DFT results

Sc5Ir2Sn4 [Pbam] by DFT (r2SCAN) => plasma frequency 3.46 eV, rms Fermi velocity 4.82 ×10⁵ m/s, resistivity times mean free path 21.6 ×10⁻¹⁶ Ω m², lowest plasma frequency 1.54 eV, highest plasma frequency 4.85 eV, resistivity times mean free path along best axis 12.4 ×10⁻¹⁶ Ω m²